Q: What does SevenNet-0 (machine-learned potential) give for GaZn₂Sc₃ (space group P4/mmm)?
A: The bulk modulus B is 74 GPa.

Task: estimate the MACE-MPA-0 (machine-learned potential) result for Ni₂FeGe (space group Fm3̄m).
Answer: minimum optical phonon frequency ω_min at the Γ point (imaginary modes negative) 154.9 cm^-1

Task: estimate the r2SCAN+D3(BJ) result for PtHf₂S₆ (space group P3̄m1) (-2% uniaxial deformation along [112̄0]).
Answer: E(ε) − E(0) 4.234 meV per atom and uniaxial stress σ (positive in tension) -3.235 GPa

Q: What does PBEsol+DMFT give for orthorhombic RuB₂?
A: The maximum PM-phase persistent d-shell moment is 0.050 μ_B, the largest instantaneous d-electron local moment is 1.504 μ_B and the quasiparticle mass renormalisation is 1.072.

Task: estimate the DFT (r2SCAN) result for cubic Laves phase Ni₂La.
Answer: formation energy -0.3 eV per atom
As measured, Ni2La (phase not stated) has a formation enthalpy of -59.9 kJ/mol.

Task: estimate the DFT-LDA result for Mg2Sc2Cu (space group I4/mmm) (-1.5% uniaxial strain along [100]).
Answer: average DOS within approximately ±0.2 eV of the Fermi level 0.964 states/eV per atom

Q: What does DFT (PBEsol) give for Al₂Sc₆BO (space group Fm3̄m)?
A: The minimum optical phonon frequency ω_min at the Γ point (imaginary modes negative) is 101.8 cm^-1, the e-ph coupling constant is 0.122 and the mean free path of electrons at 300 K is 12.16 nm.

Task: estimate the PBEsol+DMFT result for Ni₂SrP₂ (space group I4/mmm).
Answer: maximum PM-phase persistent d-shell moment 0.058 μ_B, largest instantaneous d-electron local moment 1.000 μ_B and quasiparticle mass renormalisation 1.191

Q: What does PET-OMat-S (machine-learned potential) give for ZrZnIr₂ (space group I4/mmm)?
A: The atomic volume is 16 A^3/atom.

Q: What does DFT (PBEsol) give for In₂Ga₂As₃Sb (space group Fmm2)?
A: The bulk modulus B is 57 GPa.

Q: What does PET-OMAD-S (machine-learned potential) give for Zn₃RhPt₂Zr₃ (space group P6̄2m)?
A: The atomic volume is 17 A^3/atom.

Task: estimate the DFT (PBEsol) result for SnRh₂Ba (space group R3̄m) (-0.75% uniaxial deformation along [0001]).
Answer: average DOS within approximately ±0.2 eV of the Fermi level 0.698 states/eV per atom, Fermi velocity averaged over the Fermi surface 4.418 10⁵ m/s, E(ε) − E(0) 0.356 meV per atom and uniaxial stress σ (positive in tension) -0.614 GPa

Q: What does DFT (r2SCAN) give for AlGa₅N₂P₄ (space group P3m1) (same cell size and shape as Ga₅AlN₂As₄)?
A: The minimum optical phonon frequency ω_min at the Γ point (imaginary modes negative) is 52.28 cm^-1.

Task: estimate the vdW-DF2 result for Al2NP (space group P3m1) (remark: without LO-TO splitting).
Answer: highest Γ-point phonon frequency 703 cm^-1

Task: estimate the DFT (PBEsol) result for Ti₂SiSb₃ (space group P4̄m2).
Answer: average DOS within approximately ±0.2 eV of the Fermi level 0.377 states/eV per atom, G_VRH 75.44 GPa, E_VRH 183.0 GPa, elastic constant C11 192.4 GPa, elastic constant C12 75.58 GPa and elastic constant C13 49.70 GPa

Q: What does DFT (PBEsol) give for LaScGa4 (space group P6/mmm) (remark: without LO-TO splitting)?
A: The highest Γ-point phonon frequency is 229 cm^-1.

Task: estimate the DFT (r2SCAN) result for Fr₂PI₅ (space group I4mm).
Answer: atomic volume 50 A^3/atom

Q: What does MS2 give for AlB2-type NbB2 (space group P6/mmm) (+1.6% biaxial strain in the (10-10) plane)?
A: The calculated VBM–CBM gap is 0.0 eV.
Experimentally, unstrained NbB2 (AlB2 type, P6/mmm) has a band gap of 0 eV (a metal, no gap).

Task: estimate the DFT-LDA result for Cu₂AgIr (space group P4/mmm) (under 2.5 GPa pressure).
Answer: minimum optical phonon frequency ω_min at the Γ point (imaginary modes negative) 102.6 cm^-1

Q: What does HISS give for Ru₂W (space group P1̄) (remark: without LO-TO splitting)?
A: The highest Γ-point phonon frequency is 253 cm^-1.

Task: estimate the DFT (PBEsol) result for CsCl-type RuV (ε_biax = -3% in the (111) plane) (remark: without LO-TO splitting).
Answer: highest Γ-point phonon frequency 137 cm^-1

Task: estimate the TM result for NaLaRuH6 (space group F-43m).
Answer: harmonic average of the effective mass of holes over crystal directions 3.103 m_e

Task: estimate the DFT (PBEsol) result for In3SbSe2 (space group I4/mmm) (+0.8% uniaxial strain along [110]) (remark: without LO-TO splitting).
Answer: highest Γ-point phonon frequency 153 cm^-1

Q: What does DFT (PBEsol) give for Al₃CoLa₃Si₂ (space group P6̄2m)?
A: The bulk modulus B is 82 GPa.

Q: What does hybrid DFT (HSE06) give for AlPt₂Lu₂ (space group C2/m)?
A: The atomic volume is 20 A^3/atom.

Q: What does DFT (r2SCAN) give for Ga₃In₂AsP₄ (space group Imm2)?
A: The atomic volume is 23 A^3/atom.

Q: What does hybrid DFT (HSE06) give for ZnAuPdCa (space group R3m)?
A: The calculated VBM–CBM gap is 0.0 eV.

Q: What does hybrid DFT (HSE06) give for HfYN₂ (space group R3̄m)?
A: The elastic constant C13 is 122.9 GPa, the elastic constant C33 is 436.7 GPa, the elastic constant C44 is 177.3 GPa, the VRH Poisson's ratio is 0.200, the polycrystalline longitudinal elastic wave velocity v_l is 6.863 km/s and the polycrystalline shear wave velocity is 4.201 km/s.

Task: estimate the TM result for RuTaK₂O₆ (space group Fm3̄m) (remark: not the ground state; doubtful: the cells may be in different spin or electronic states, so their differences needn't come from the stated change).
Answer: atomic volume 12 A^3/atom

Task: estimate the DFT-LDA result for Pb2Fe2OS2F2 (space group I4/mmm).
Answer: average DOS within approximately ±0.2 eV of the Fermi level 0.581 states/eV per atom, spin polarization near the Fermi level -45.55 % and maximum atom-resolved spin moment 3.092 μ_B

Q: What does DFT (r2SCAN) give for AlIn₃As₂P₂ (space group Fmm2)?
A: The volumetric mass density is 4.739 g/cc, the mean nearest-neighbor separation is 2.473 angstrom, the cell parameter a is 8.317 angstrom, the unit cell dimension b is 8.347 angstrom, the cell length c is 11.77 angstrom and the mean distance between the phosphorus site and the 4 closest atoms is 2.525 angstrom.

Task: estimate the DFT (PBEsol) result for Al₃NiTi₂ (space group R3̄m).
Answer: minimum optical phonon frequency ω_min at the Γ point (imaginary modes negative) 114.2 cm^-1